{"compound": "Co4PdNi(0 1 0) slab", "space_group": "Amm2", "system": "5.1 Å film", "method": "EAM (force field)", "specific surface energy [J m-2]": 2.05}
{"compound": "Sc2InN(10-10) slab", "space_group": "P6_3/mmc", "system": "14.0 Å film", "method": "PET-MAD-S 1.6 (machine-learned potential)", "specific surface energy [J m-2]": 1.73}
{"compound": "RhAu3Cu4(1 0 0) slab", "space_group": "C2/m", "system": "4.0 Å film", "method": "N12", "remark": "doubtful: it includes the strain energy of another functional's geometry", "specific surface energy [J m-2]": 1.46}
{"compound": "ordered Cd0.5Zn0.5S(1 1 0) slab", "space_group": "Pmn2_1", "system": "10.2 Å film", "method": "PBEsol", "specific surface energy [J m-2]": 0.39}
{"compound": "CaPtSi(0 1 0) slab", "space_group": "Pnma", "system": "4.3 Å film", "method": "HSE12", "remark": "doubtful: it includes the strain energy of another functional's geometry", "specific surface energy [J m-2]": 0.88}
{"compound": "ScNi2Zn", "space_group": "P4/mmm", "system": "(110) surface, 6.6 Å film", "method": "PBEsol", "specific surface energy [J m-2]": 1.44}
{"compound": "CaPtP(1 1 0) slab", "space_group": "Pmc2_1", "system": "7.7 Å film", "method": "r²SCAN+D3(BJ)", "specific surface energy [J m-2]": 1.64}
{"compound": "CdAl4As4Se(11-20) slab", "space_group": "R3m", "system": "8.1 Å film", "method": "LAK", "remark": "doubtful: it includes the strain energy of another functional's geometry", "specific surface energy [J m-2]": 0.73}